Simulation summary

Q: What does LDA on r2SCAN+rVV10 geometries give for a short-circuited W(110)/Hf0.5Zr0.5O2(001)/W(110) capacitor with a polar Pca2_1 film (8 cation planes thick, ordered alloy, bcc W strained to fit the film, abrupt single-domain model, polarization counted from cubic fluorite, with Ta in place of all the outermost cations and 1/2 O added for each outermost cation at its top interface, polarized toward the top interface) (remark: not checked against measurements)?
A: The out-of-plane electric field Ez inside the film (negative if antiparallel to P) is -0.8 MV/cm.

Q: What does PBEsol ΔSCF on HSE06 geometries give for an added Cl atom (bonded to 1 Ga at 2.26 Å; 0.5 Å into the amorphous Al2O3 from the interface) at a Ga dangling bond (backed by two As and one O) with added Cl (charge 0; 0.1 Å into the In0.5Ga0.5As from the interface) in a stack of Al2O3 on cation-terminated In0.5Ga0.5As(001) (remark: atoms' shifts narrowly missed their lab check; one small model of the interface; the alloy is an ordered stand-in)?
A: The Cl 2p3/2 BE referenced to the In0.5Ga0.5As VBM (calibrated to a single experimental peak) is 198.23 eV.

Q: What does HSE06 hybrid DFT give for an O vacancy near the interface of HfO2/SiO2 on Si(001) (0.9 Å into the amorphous HfO2 from interface 3, the second interface of SiO2 with HfO2, at a site bonded to 2 Hf + 1 Si, Fermi level at the VBM of Si, against O2 molecules) (remark: one site in one model; not checked against measurements)?
A: The E_f (q = +1) is 6.28 eV and the E_f (q = 0) is 5.99 eV.

Q: What does r2SCAN+rVV10 give for the band of the rock of BH2 bonded to Ge (mixed with the bend of SiH bonded to Ge and two Si; one mode per cell) at the reacting site after the step BH3(g) → BH2* + H* (at two bonded surface atoms (bare Ge and bare Ge)) on H/Si(110) (H-capped everywhere but the reacting site) (cell area 1.3 nm²) (remark: not checked against measurements; the product may have lower forms)?
A: The IR intensity per cell with the field normal to the surface is 0.3 km/mol.